Simulation summary

HSE06, as a correction to r2SCAN+rVV10 run on CrTa₂Re₂O₁₅(001) in P1̄, no. 2 (remark: the crystal distorts in a learned potential) finished: HSE06 ionization potential = 9.76 eV, depth of the HSE06 conduction band minimum below the vacuum level = 7.36 eV